Simulation summary

compound & symmetry & case & functional & remark & highest zone-center phonon [cm⁻¹] \\
\hline
InFeB2O6 & R-3, No. 148 & uniaxial strain ∥ [11-20]: -2% & r2SCAN & not the ground state; without LO-TO splitting & 1248 \\